Calculated properties

rev-vdW-DF2 with HSE06 band edges predicts that P replacing F (P_F) in CaF2 (Fm-3m) (Δμi = 0 for all elements, relative to the elemental phases) (remark: not checked against measurements) has a formation energy with Fermi level in mid gap of 9.91 eV and a most stable charge with Fermi level in mid gap of 1 e. HSE06 gives interstitial C (C_i) in beta-Ga2O3 (Δμi = 0 for all elements, relative to the elemental phases) (remark: a lower state may be missing; not checked against measurements) a formation energy with Fermi level in mid gap of 2.58 eV, a most stable charge with Fermi level in mid gap of 4 e, a formation energy with Fermi level at valence band top (charge +4) of -5.87 eV, a formation energy with Fermi level at valence band top (charge +2) of -1.37 eV and a formation energy with Fermi level at valence band top (charge 0) of 5.46 eV. HSE06 predicts that interstitial Pt (Pt_i) in sinoite (Si2ON2) (Δμi = 0 for all elements, relative to the elemental phases) (remark: a lower state may be missing; a hybrid suits this metal reservoir poorly; not checked against measurements) has a formation energy with Fermi level in mid gap of 4.30 eV, a most stable charge with Fermi level in mid gap of 0.00 e, a formation energy with Fermi level at valence band top (charge +2) of 0.40 eV, a formation energy with Fermi level at valence band top (charge +1) of 1.77 eV, a formation energy with Fermi level at valence band top (charge 0) of 4.30 eV and a formation energy with Fermi level at valence band top (charge -2) of 13.29 eV. r²SCAN with HSE06 band edges predicts that Y replacing Si (Y_Si) in 3C-SiC (Δμi = 0 for all elements, relative to the elemental phases) (remark: not converged with the cell's size; not checked against measurements) has a formation energy with Fermi level in mid gap of 4.46 eV and a most stable charge with Fermi level in mid gap of 0.00 e. HSE06 gives B replacing Al (B_Al) in zinc blende AlP (Δμi = 0 for all elements, relative to the elemental phases) (remark: not checked against measurements) a formation energy with Fermi level in mid gap of 2.04 eV, a most stable charge with Fermi level in mid gap of 0.00 e and a formation energy with Fermi level at valence band top (charge 0) of 2.04 eV. HSE06 predicts that C on As's site in zinc-blende GaAs (F-43m) (with the pure elements as reservoirs) (remark: not checked against measurements) has a formation energy with Fermi level in mid gap of 2.53 eV, a most stable charge with Fermi level in mid gap of -1 e and a formation energy with Fermi level at valence band top (charge -1) of 3.21 eV. r²SCAN+rVV10 with HSE06 band edges predicts that interstitial B (B_i) in 2H-WSe2 (P6_3/mmc) (Δμi = 0 for all elements, relative to the elemental phases) (remark: a lower state may be missing; not checked against measurements) has a formation energy with Fermi level in mid gap of 3.05 eV and a most stable charge with Fermi level in mid gap of 0.00 e. rev-vdW-DF2 with HSE06 band edges gives Fe replacing Cu (Fe_Cu) in Cu2O (Pn-3m) (Δμi = 0 for all elements, relative to the elemental phases) (remark: not checked against measurements) a formation energy with Fermi level in mid gap of 0.59 eV and a most stable charge with Fermi level in mid gap of 0.00 e. rev-vdW-DF2 with HSE06 band edges predicts that Br replacing N (Br_N) in beta-Si3N4 (at the 2c position, 3 × Si at ⟨d⟩ = 1.73 Å, Δμ = 0 for every species exchanged, relative to its elemental phase) (remark: not converged with the cell's size; not checked against measurements) has a formation energy with Fermi level in mid gap of 7.20 eV and a most stable charge with Fermi level in mid gap of 0.00 e. r²SCAN with HSE06 band edges gives vanadium (V, which isn't a vacancy) on Ti's site in anatase TiO2 (I41/amd) (with the pure elements as reservoirs) (remark: not checked against measurements) a formation energy with Fermi level in mid gap of 1.71 eV and a most stable charge with Fermi level in mid gap of 1 e. HSE06 gives interstitial Au in zinc-blende InAs (F-43m) (with the pure elements as reservoirs) (remark: a lower state may be missing; not checked against measurements) a formation energy with Fermi level in mid gap of 1.24 eV, a most stable charge with Fermi level in mid gap of 1 e and a formation energy with Fermi level at valence band top (charge +1) of 1.03 eV. HSE06 gives F replacing Ge (F_Ge) in GeSi3 (P-4m2) (chemically ordered alloy, elemental reservoirs (Δμi = 0 for all species)) (remark: not checked against measurements) a formation energy with Fermi level in mid gap of -0.01 eV, a most stable charge with Fermi level in mid gap of 0.00 e, a formation energy with Fermi level at valence band top (charge +1) of -0.30 eV, a formation energy with Fermi level at valence band top (charge 0) of -0.01 eV and a formation energy with Fermi level at valence band top (charge -1) of 0.81 eV.